Computed values

ordered Ga1.5Al0.5O3 [R3, rhombohedral], uniaxially strained by +2.4% along [1-100], zero transverse strain by PBEsol => mean distance to the nearest neighbour 1.918 Å, shortest distance from Ga to its first shell of neighbours 1.925 Å, longest distance from Ga to its first shell of neighbours 2.135 Å
AlP [Fm-3m], on the lattice of AlAs by PBE => mean distance to the nearest neighbour 2.653 Å, mean distance from the P site to its 6 nearest neighbours 2.653 Å
ZrCu [Cm, monoclinic], +1.5% biaxial strain parallel to (001), zero out-of-plane strain by PBE => mean distance to the nearest neighbour 2.684 Å, shortest distance from Zr to its first shell of neighbours 2.729 Å, longest distance from Zr to its first shell of neighbours 3.357 Å
Al10CoTa [R-3, rhombohedral], -2.4% biaxial strain parallel to (0001), zero out-of-plane strain by PBEsol => mean distance to the nearest neighbour 2.656 Å, shortest distance from Ta to its first shell of neighbours 2.748 Å, longest distance from Ta to its first shell of neighbours 2.766 Å
RuSrO3 [I4/mcm, tetragonal], uniaxially strained by +3% along [001], zero transverse strain by PBE => mean distance to the nearest neighbour 2.137 Å, shortest distance from O to its first shell of neighbours 2.004 Å, longest distance from O to its first shell of neighbours 2.068 Å
SnSiO4 [P2], +2% uniaxial strain along [010], other dimensions held by r2SCAN => mean distance to the nearest neighbour 1.713 Å, shortest distance from Si to its first shell of neighbours 1.620 Å, longest distance from Si to its first shell of neighbours 1.645 Å
MgMn5S3Se3 [P3m1], +3% biaxial strain in the (10-10) plane, other dimensions held by PBE => mean distance to the nearest neighbour 2.526 Å, shortest distance from Mn to its first shell of neighbours 2.460 Å, longest distance from Mn to its first shell of neighbours 2.643 Å
HgI2, 2D form by PBE => mean distance to the nearest neighbour 3.073 Å, height between the outermost atoms 3.483 Å, lattice constant a 4.386 Å, mean distance from the Hg site to its 6 nearest neighbours 3.073 Å
Bi5Sb3Se12 [Pm, monoclinic], [100], [010] shear strain component = +1.8% by r2SCAN+D3(BJ) => mean distance to the nearest neighbour 2.724 Å, shortest distance from Se to its first shell of neighbours 2.612 Å, longest distance from Se to its first shell of neighbours 3.237 Å
NbSeTe, 2D form by PBEsol => mean distance to the nearest neighbour 2.647 Å, height between the outermost atoms 3.793 Å, lattice constant a 3.479 Å, lattice constant b 6.048 Å, mean distance from the Nb site to its 8 nearest neighbours 2.857 Å
Ti2CuRu [P4/mmm, tetragonal], same cell size and shape as RuCuAl2 by PBEsol => mean distance to the nearest neighbour 2.569 Å, mean distance from the Ti site to its 14 nearest neighbours 2.743 Å
WNbAs2P2 [Cm, monoclinic], uniaxially strained by +3% along [001], zero transverse strain by r2SCAN => mean distance to the nearest neighbour 2.538 Å, shortest distance from Nb to its first shell of neighbours 2.618 Å, longest distance from Nb to its first shell of neighbours 3.325 Å
Li2SiO3 [Cmc21, orthorhombic], -2.4% biaxial strain parallel to (100), zero out-of-plane strain by LDA => mean distance to the nearest neighbour 1.692 Å, shortest distance from Li to its first shell of neighbours 1.855 Å, longest distance from Li to its first shell of neighbours 2.030 Å
Al3In5N4P4 [P3m1, trigonal], +3% biaxial strain parallel to (0001), zero out-of-plane strain by PBE => mean distance to the nearest neighbour 2.250 Å, shortest distance from In to its first shell of neighbours 2.200 Å, longest distance from In to its first shell of neighbours 2.500 Å
Ge2N2O [Cmc21, orthorhombic], +1.5% biaxial strain parallel to (001), zero out-of-plane strain by PBE => mean distance to the nearest neighbour 1.821 Å, shortest distance from O to its first shell of neighbours 1.800 Å, longest distance from O to its first shell of neighbours 1.800 Å
h-Al2Ti, +1.5% biaxial strain parallel to (001), zero out-of-plane strain by PBEsol => mean distance to the nearest neighbour 2.742 Å, shortest distance from Ti to its first shell of neighbours 2.748 Å, longest distance from Ti to its first shell of neighbours 3.041 Å